Calculated properties

formula; symmetry; case; functional; result
Al3Ca2MgPt4; P-4m2, No. 115; neutral Ca vacancy, 40-atom simulation cell; GGA-PBEsol; density of states within about 0.4 eV of the Fermi level 0.379 states/eV per atom
SrCaNF; R3m; (11-20) surface, 7.2 Å film; HSE; electron affinity 1.5 eV
MoTa3 (100); C2/m, No. 12; 9.2-Å-thick slab; HSE; density of states within about 0.2 eV of the Fermi level 0.703 states/eV per atom
AgAl6 (001); I4/mmm, No. 139; 13.7-Å-thick slab; r²SCAN; "mean distance to the nearest neighbour 2.854 Å; distance between the film's outermost nuclei 12.18 Å; shortest distance between two atoms 2.846 Å"